Calculated properties

the cubic Rh3ZrB (211) surface [Pm-3m] was studied in r²SCAN+rVV10, where its specific surface energy equals 2.7 J/m^2.
Within DFT (r2SCAN), the orthorhombic CoTmGe2 (110) surface [Cmcm] (spin-unpolarized) is found to have a WF of 3.6 eV.
cubic SnCa6O8 [Fm-3m] was studied in r²SCAN+U ΔSCF, scaled to measurement, where its estimated lowest 4f→5d absorption energy of Ce³⁺ equals 2.67 eV.
Within DFT (r2SCAN), the orthorhombic Ga4Zn4La3 (103) surface [Immm] is found to have a WF of 3.1 eV.
Within DFT (r2SCAN), Hf3Nb2Ge3 [P63/mcm] is found to have a rigidity modulus of 72 GPa and an E-modulus of 187 GPa.
Within DFT (r2SCAN), the (10-1) surface of Pt8(SO4)7(SeO4) [C2] is found to have a specific surface energy of 0.7 J/m^2.
The (010) surface of Hg8Cd7PdO16 [C2/m] was studied in DFT (PBEsol), where its WF equals 4.0 eV.
BaSr2(AsO4)2 [R-3m] was studied in DFT (r2SCAN), where its ρ equals 5.23 g/cm3, its energy above the convex hull of competing phases equals 10 meV/atom and its cohesion energy equals 5.13 eV/atom.
monoclinic Ga7InSe20 [Cm] was studied in rev-vdW-DF2, where its ΔHf equals -0.4 eV/atom.
orthorhombic Fe10LuSi2 [Immm] was studied in DFT (r2SCAN), where its elongation of the equilibrium crystal shape equals 1.008, its equilibrium morphology flatness equals 1.04, its proportion of the equilibrium particle surface occupied by the dominant facet type equals 17 %, its weighted surface energy γ̄ (Wulff shape) equals 2.18 J/m^2, its 5 nm particle formation energy equals 0.019 eV/atom and its sphericity (Wulff construction) equals 0.97.
the tetragonal NbSiAs (001) surface [P4/nmm] (sites: 1) was studied in RPA, on RPBE's structures, where its RPA adsorption energy of H equals 0.08 eV.
Within DFT (r2SCAN), tetragonal hafnium orthosilicate [I4_1/amd] is found to have an EST(h⁺) of 0.363 eV and an energy of the self-trapped hole level above the valence band maximum of 1.36 eV.